Calculated properties

r2SCAN+rVV10 run on Bi2OF4 (No. 11), (100) slab finished: ionization potential (IP) = 7.2 eV
r2SCAN+U run on MgTiB2O6 (No. 148), (01-12) slab finished: ionization potential (IP) = 7.9 eV
r2SCAN+rVV10 run on PtSnO3 (R-3), (0001) surface finished: ionization potential (IP) = 5.2 eV
r²SCAN run on AlLaF6 (No. 166), (11-20) slab finished: ionization potential (IP) = 9.5 eV
r²SCAN run on B2AsP (I-42d), (100) surface finished: ionization potential (IP) = 5.3 eV
r2SCAN+U run on NiBi2O4 (No. 130), (001) slab, NSP calculation finished: ionization potential (IP) = 5.0 eV
r²SCAN run on YSbO4 (C2/c), (010) surface finished: ionization potential (IP) = 7.6 eV
r²SCAN run on ZnGe2F6 (P-3), (0001) surface finished: ionization potential (IP) = 6.5 eV
r²SCAN run on Ti2CaO5 (No. 59), (001) slab finished: ionization potential (IP) = 5.7 eV
r²SCAN run on HfZnN2 (No. 166), (01-12) slab finished: ionization potential (IP) = 4.8 eV
r2SCAN+rVV10 run on AlAuZn2Te4 (No. 121), (102) slab finished: ionization potential (IP) = 5.3 eV
r2SCAN+rVV10 run on Tl5SrTiVS8 (P21212), (001) surface finished: ionization potential (IP) = 6.2 eV